According to DFT-r2SCAN, infinite-layer SrCuO2 (ε_biax = +0.8% in the (001) plane) has a lowest optical phonon at the zone centre (negative if imaginary) of 151.3 cm⁻¹.